a mean-field microkinetic model on optB88-vdW//rev-vdW-DF2 (worse than guessing on published processes) gives iridium thermal ALD on the Ir(111) surface by alternating IrH(CO)4 and H2 pulses (doses: 10 Pa for 2 s then 100 Pa for 10 s, with 5 s purges) (remark: this model missed its lab check; the model has no sink for the precursor's carbon, so any that stays limits growth; unlimited, CVD-like growth from an endless supply of gas) a net GPC (Ir, 400 °C) of 120000 atoms/nm².